Calculated properties

| crystal | space group | case | theory | remark | electron effective mass [m_e] | experiment |
|---|---|---|---|---|---|---|
| Mg5HgS4Se2 | P3m1 | -4.5% biaxial strain in the (11-20) plane, other dimensions held | LDA | - | 0.21 | - |
| Ba2PbTe3 | P-3m1, #164 | - | PBEsol | - | 0.24 | - |
| Mg3Pb4S3Se4 | R3m, #160 | - | LDA | doubtful: the gap is so narrow that the bands may be inverted | 0.28 | - |
| CTe2 | Pnma | - | MGGAC | - | 0.97 | - |
| Li2InNiF8 | Cmmm, #65 | pressure: 3 GPa | r²SCAN | doubtful | 3.05 | - |
| Cs3FeO4 | I4/mmm, #139 | - | r²SCAN | doubtful | 2.88 | - |
| Sr3Sb2O8 | R-3m, #166 | +1% isotropic strain within the (0001) plane | PBEsol | - | 0.36 | - |
| 2H-GaP | - | - | LDA | - | 0.17 | GaP (zincblende, F-43m): electron mass 0.35 m_e (X minimum) |
| C4H4Cl2HgN2O | P21/c | at 1.5 GPa | HSE06+D3 | - | 1.78 | - |
| ZrTi2Pt3Si3 | P3m1 | +1% biaxial strain in the (0001) plane | HLE16 | - | 0.47 | - |
| Cs2PdS2 | Immm, #71 | - | PBEsol | doubtful | 1.09 | - |
| Ca2PbCl6 | P-31c, #163 | - | rev-vdW-DF2 | - | 3.01 | - |
| C7H4Br2Se | P21/m | - | rVV10 | doubtful | 1.22 | - |
| Sr2Ca2Sb2Se | I4/mmm, #139 | - | rSCAN | - | 0.29 | - |
| K3BSb2 | C2/c | on the lattice of K3BAs2 | rSCAN | - | 0.89 | - |
| 3R-CuInO2 | - | - | PBEsol | - | 0.50 | - |
| C4H8N10O8 | P-1, #2 | +1.6% isotropic strain within the (010) plane | HSE06+D3(BJ) | doubtful | 4.05 | - |
| Ne | Fm-3m, #225 | pressure: 4.5 GPa | optB86b-vdW | - | 0.72 | Ne (solid, Fm-3m) at ambient pressure: electron mass 0.5 m_e (from Wannier series of CH3I impurity, impurity exciton spectra) |
| RbLiPbF6 | P312, #149 | - | PBEsol | - | 1.13 | - |
| CuC2N3 | Pnma, #62 | - | PBEsol | doubtful | 0.70 | - |
| K4NaLiB2P4 | Cm, #8 | - | LDA | - | 0.88 | - |
| SiH2Br2 | C2/c, #15 | - | r2SCAN+D3(BJ)-ATM | doubtful | 0.78 | - |
| LiCd2GaTe4 | I-4, #82 | - | HSE06 | - | 0.15 | - |
| YScGaN3 | Imm2, #44 | pressure: 7.5 GPa | LDA | - | 0.33 | - |